Computed values

ordered Ga<sub>0.375</sub>Al<sub>0.625</sub>As [Pm], V<sub>As</sub><sup>0</sup> defect (site 3 of 8), vs. pure elements, 32 atoms/cell | r2SCAN | E<sub>form</sub>: 4.36 eV
Bi1 Cl6 Mg1 Rb1 [P312], V<sub>Cl</sub><sup>0</sup> defect, vs. pure elements, 27 atoms/cell | LDA (remark: doubtful: it includes the strain energy of another functional's geometry) | E<sub>form</sub>: 3.65 eV
Ag1 Cu2 Se4 V1 [P-42m], Ag<sub>V</sub><sup>0</sup> defect, vs. pure elements, 32 atoms/cell | r2SCAN | E<sub>form</sub>: 4.91 eV
Al6 Co1 Cu2 Ir1 [P3m1], V<sub>Co</sub><sup>0</sup> defect, vs. pure elements, 40 atoms/cell | MS0 (remark: doubtful: it includes the strain energy of another functional's geometry) | E<sub>form</sub>: 1.71 eV
TiTa3 [P4/mmm], neutral Ta vacancy (next to 8 Ta), 32-atom cell, Ti-rich | r2SCAN | E<sub>form</sub>: 2.64 eV
Sn2Ge5 [P-1], neutral Ge-on-Sn antisite (next to 3 Ge and 1 Sn), 28-atom cell, Sn-rich | HSE06 (remark: doubtful: it includes the strain energy of another functional's geometry) | E<sub>form</sub>: -0.13 eV
Cd3 Mg3 S1 Te5 [P3m1], V<sub>Cd</sub><sup>0</sup> defect (next to 4 Te), vs. pure elements, 48 atoms/cell | rMS-RPBEl (remark: doubtful: it includes the strain energy of another functional's geometry) | E<sub>form</sub>: 2.44 eV
Rh2Sb [Pnma], neutral Rh vacancy (site 2 of 2), 24-atom cell, Rh-rich | OFR2 (remark: doubtful: it includes the strain energy of another functional's geometry) | E<sub>form</sub>: 0.49 eV
Ge2STe [Cc], neutral Te vacancy, 32-atom cell, from the pure elements | PBEsol | E<sub>form</sub>: 1.68 eV
In4 Pd3 Pt1 [R3], Pd<sub>In</sub><sup>0</sup> defect (next to 6 In, 6 Pd and 1 Pt), vs. pure elements, 32 atoms/cell | PET-OMAD-S (machine-learned potential) | E<sub>form</sub>: 0.92 eV
Ti6CoSe2 [P31m], neutral Co-on-Ti antisite (12-fold site), 27-atom cell, from the pure elements | r2SCAN+rVV10 (remark: doubtful: it includes the strain energy of another functional's geometry) | E<sub>form</sub>: 1.48 eV
Y5Zr3N8 [R-3m], neutral Y vacancy (site 2 of 3), 32-atom cell, from the pure elements | r2SCAN | E<sub>form</sub>: 4.70 eV
Hf1 Se5 [Cmcm], V<sub>Se</sub><sup>0</sup> defect (6-fold site), 36-atom supercell, Hf-rich conditions | HSE06+D3(BJ) (remark: doubtful: it includes the strain energy of another functional's geometry) | E<sub>form</sub>: 0.59 eV
TaPd5Zn4 [P4/mmm], neutral Zn vacancy (site 1 of 2), 40-atom cell, from the pure elements | PET-MAD-S 1.6 (machine-learned potential) | E<sub>form</sub>: 1.35 eV
Ge5 Si7 [P2], V<sub>Si</sub><sup>0</sup> defect (site 3 of 5), 48-atom supercell, Ge-rich conditions | HSE06 (remark: doubtful: it includes the strain energy of another functional's geometry) | E<sub>form</sub>: 3.78 eV
Si5 Sn1 [Cmc2<sub>1</sub>], Sn<sub>i</sub><sup>0</sup> defect, 36-atom supercell, Sn-rich conditions | OFR2 (remark: doubtful: it includes the strain energy of another functional's geometry) | E<sub>form</sub>: 1.34 eV